Calculated properties

* CaAuF$_4$ [No. 140], point defect Ca$_\text{Au}^{×}$, calculated in a cell of 24 atoms: DFT-r2SCAN mean outward shift of the defect site's first shell of neighbours 0.076 Å, largest shift of a host atom 0.276 Å
* TiCo$_2$B$_4$ [No. 71], point defect Vac$_\text{B}^{×}$ (3-fold site), calculated in a cell of 35 atoms: DFT-r2SCAN mean outward shift of the defect site's first shell of neighbours 0.073 Å, largest shift of a host atom 0.201 Å
* CdHg$_3$Se$_3$Te [No. 160], point defect Vac$_\text{Se}^{×}$, calculated in a cell of 32 atoms: DFT-r2SCAN mean outward shift of the defect site's first shell of neighbours -0.015 Å, largest shift of a host atom 0.834 Å
* Pd$_{12}$Ag$_3$Ge [No. 123], point defect Vac$_\text{Pd}^{×}$ (site 1 of 5), calculated in a cell of 32 atoms: DFT-r2SCAN mean outward shift of the defect site's first shell of neighbours -0.022 Å, largest shift of a host atom 0.033 Å
* Al$_2$GeSiO$_7$ [No. 9], point defect Ge$_\text{Si}^{×}$, calculated in a cell of 44 atoms: DFT-HSE06 mean outward shift of the defect site's first shell of neighbours 0.105 Å, largest shift of a host atom 0.150 Å
* Sc$_6$InGa$_5$ [No. 71], point defect Sc$_\text{Ga}^{×}$ (site 2 of 3), calculated in a cell of 24 atoms: DFT-r2SCAN mean outward shift of the defect site's first shell of neighbours -0.011 Å, largest shift of a host atom 0.312 Å
* MgZn$_3$S$_2$Te$_2$ [No. 156], point defect Vac$_\text{Te}^{×}$ (site 1 of 4), calculated in a cell of 48 atoms: DFT-r2SCAN mean outward shift of the defect site's first shell of neighbours -0.457 Å, largest shift of a host atom 0.617 Å
* Y$_8$InSn$_5$ [No. 82], point defect Vac$_\text{Y}^{×}$ (site 1 of 2), calculated in a cell of 28 atoms: DFT-r2SCAN mean outward shift of the defect site's first shell of neighbours -0.103 Å, largest shift of a host atom 0.438 Å
* Cd$_4$Hg$_3$ZnS$_8$ [No. 6], point defect Vac$_\text{Hg}^{×}$ (site 1 of 3), calculated in a cell of 32 atoms: DFT-r2SCAN mean outward shift of the defect site's first shell of neighbours -0.185 Å, largest shift of a host atom 0.235 Å
* Mg$_2$VO$_3$ [No. 71], point defect Va$_\text{O}^{×}$ (site 2 of 2), calculated in a cell of 48 atoms: DFT-r2SCAN mean outward shift of the defect site's first shell of neighbours -0.021 Å, largest shift of a host atom 0.108 Å
* Pb$_7$S$_3$Se$_4$ [No. 12], point defect Vac$_\text{Pb}^{×}$ (next to 2 S and 4 Se), calculated in a cell of 28 atoms: DFT-r2SCAN mean outward shift of the defect site's first shell of neighbours 0.098 Å, largest shift of a host atom 0.227 Å
* Sn$_4$Si$_3$Ge$_5$ [No. 156], point defect Sn$_\text{Si}^{×}$ (site 1 of 3), calculated in a cell of 36 atoms: DFT-r2SCAN mean outward shift of the defect site's first shell of neighbours 0.166 Å, largest shift of a host atom 0.167 Å